Formula; Symmetry; System; Functional; Result
Tl2Te3; C2/c; (001) surface; DFT-r2SCAN; surface energy σ 0.18 J m-2
Th2(CN2)N2; P-3m1; -; DFT-r2SCAN; volume per atom 16.4 Å³ per atom